Calculated properties

an extra N atom in amorphous Ta50Si20N30, in one cell, at the highest saddle of the easiest endless path, with nearby atoms Si 1.69, Ta 1.98, Ta 2.05 Å away
functional: r²SCAN
remark: a learned potential made the glass
imaginary frequency of N with host atoms frozen, lowest of three modes: 81 1/cm
middle of the three N normal-mode frequencies in a rigid host: 457 1/cm
highest of the three normal-mode frequencies of nitrogen in a rigid host: 841 1/cm